At the vdW-DF3-opt2 level, V₁₁Mo (space group Immm) shows a density of states within about 0.4 eV of the Fermi level of 1.546 states/eV per atom.

According to DFT-r2SCAN, neutral interstitial Zn in Sc₃Pd₂Zn₃ (space group P6̄2m) (supercell size: 24 atoms) has a density of states within about 0.4 eV of the Fermi level of 0.583 states/eV per atom.

At the SOGGA level, Fe replacing Co (14-fold site) in Co₅Al₆ (space group C2/m) (1/15 substitution) shows a density of states within about 0.4 eV of the Fermi level of 0.503 states/eV per atom.

According to DFT-PBEsol, Sn replacing Ga in RuCoGaGe (space group F4̄3m) (1/8 substitution) has a density of states within about 0.4 eV of the Fermi level of 0.535 states/eV per atom.

At the DFT-HSE06 level, neutral interstitial In in Mg₃Rh₃In (space group R3̄m) (supercell size: 28 atoms) shows a density of states within about 0.4 eV of the Fermi level of 0.201 states/eV per atom.

At the DFT-HSE06 level, Pt replacing Ni (next to 4 Mn and 8 Ni) in MnFe₂Pd₄Ni₅ (space group P4/mmm) (with 20% platinum) shows a density of states within about 0.4 eV of the Fermi level of 0.330 states/eV per atom, a spin polarisation near the Fermi level of -23.81 %, a net spin moment of the cell of 15.98 μB and a largest spin moment on one atom of 4.239 μB.

At the DFT-HSE06 level, Zr replacing Ta in TaNbMo₂C₂ (space group P3m1) (1/4 substitution) shows a density of states within about 0.4 eV of the Fermi level of 0.290 states/eV per atom.

According to r2SCAN+rVV10, the neutral In vacancy in Hf₄InTe₈ (space group R3̄m) (supercell size: 52 atoms) has a density of states within about 0.4 eV of the Fermi level of 0.304 states/eV per atom.

At the DFT (LDA) level, neutral interstitial C in ScCu₂Zn₁₀ (space group P1̄) (supercell size: 26 atoms) shows a density of states within about 0.4 eV of the Fermi level of 0.303 states/eV per atom.

According to DFT-r2SCAN, Cu replacing Co (site 2 of 2) in Fe₆Co₂Pd₃Ni (space group P4mm) (with 12.5% copper) has a density of states within about 0.4 eV of the Fermi level of 0.607 states/eV per atom, a spin polarisation near the Fermi level of -58.27 %, a net spin moment of the cell of 90.55 μB and a largest spin moment on one atom of 3.155 μB.

According to rev-vdW-DF2, Ag replacing In (site 1 of 2) in Pd₃InAs (space group P1) (1/6 substitution) has a density of states within about 0.4 eV of the Fermi level of 0.410 states/eV per atom.

At the r2SCAN+SOC level, V₆IrGe (space group Pm3̄) shows a density of states within about 0.4 eV of the Fermi level of 0.936 states/eV per atom.